Simulation summary

compound; symmetry; method; result
MnCoS₂; No. 115; r²SCAN+D3(BJ); "lattice constant a 3.565 Å; lattice parameter c 5.012 Å; crystallographic density Dx 4.641 g/cm^3; avg. NN distance rNN 2.160 Å; mean layer spacing 5.012 Å"
Sr₂Pd₄CuSi₃; No. 115; r2SCAN; "lattice constant a 4.309 Å; lattice parameter c 9.952 Å"